We ran rev-vdW-DF2 on MgGeO2 [P4/nmm] and found that its mean electron effective mass is 0.49 m_e. We ran GFN1-xTB (tight binding) on HfSi7C8 [P3m1] (remark: doubtful) and found that its mean electron effective mass is 5.60 m_e. When W2SSe3 [P3m1] (-0.5% uniaxial strain along [1-100]) is calculated with GFN1-xTB (tight binding) (remark: doubtful), the mean electron effective mass is 0.60 m_e. When a 2D slab of BiAs5Se2Te7 is calculated with r2SCAN meta-GGA, the mean electron effective mass is 0.15 m_e. We ran DFT (PBEsol) on TiSiO4 [I-4] (remark: doubtful) and found that its mean electron effective mass is 3.57 m_e. We ran DFT (PBEsol) on Ga8PAs6Sb [Pmm2] (-1% biaxial strain in the (001) plane) and found that its mean electron effective mass is 0.03 m_e. When Li2InGaO4 [P2/m] is calculated with DFT (PBEsol), the mean electron effective mass is 0.35 m_e. We ran BLYP+D3 on Ca2BrI3 [P3m1] and found that its mean electron effective mass is 0.81 m_e. When GeSi7C8 [R3m] is calculated with r2SCAN+rVV10, the mean electron effective mass is 0.50 m_e. When ZnSiN2 [R3m] is calculated with DFT-LDA, the mean electron effective mass is 0.25 m_e. We ran DFT-LDA on YSc2Ga2N5 [R3m] and found that its mean electron effective mass is 0.42 m_e. We ran r2SCAN+D3(BJ) on K2Hg3Pb2S8 [C2] and found that its mean electron effective mass is 0.51 m_e. We ran DFT (PBE) on YAlO3 [R32] (-2% uniaxial strain along [0001]) and found that its mean electron effective mass is 0.51 m_e. We ran GLLB-SC on MoSSe [P-6m2] and found that its mean electron effective mass is 0.59 m_e. We ran DFT (PBEsol) on Y2O3 [P-421c] and found that its mean electron effective mass is 0.50 m_e. We ran DFT (PBEsol) on cubic LaAlO3 [Pm-3m] (+1.2% biaxial strain in the (111) plane) and found that its mean electron effective mass is 0.53 m_e. When SnSi2Ge3 [Imm2] is calculated with RPBE (remark: doubtful: the gap is so narrow that the bands may be inverted), the mean electron effective mass is 0.13 m_e. We ran DFT (PBE) on W2MoS5Se [Cm] (-1% uniaxial strain along [010]) (remark: doubtful) and found that its mean electron effective mass is 0.55 m_e. We ran AM05 on CeOS [F-43m] (remark: doubtful) and found that its mean electron effective mass is 3.39 m_e. We ran revTPSS on LaYLu2O6 [Pm] (-2% uniaxial strain along [100]) (remark: doubtful) and found that its mean electron effective mass is 0.56 m_e. When GeSi2 [C2/m] (+1.5% uniaxial strain along [100]) is calculated with DFT-LDA, the mean electron effective mass is 0.21 m_e. When Ga2PAs [P3m1] (+3% biaxial strain in the (0001) plane) is calculated with DFT (PBEsol), the mean electron effective mass is 0.08 m_e. When ScGe2TaO6 [Fm-3m] is calculated with AM05, the mean electron effective mass is 0.28 m_e. When YGa2AlAs4 [Pm] is calculated with DFT (PBE) (remark: doubtful: the gap is so narrow that the bands may be inverted), the mean electron effective mass is 0.05 m_e.